DFT results

According to r2SCAN+rVV10, InO(OH) in Pmn21 has an E_f of -1.63 eV/atom.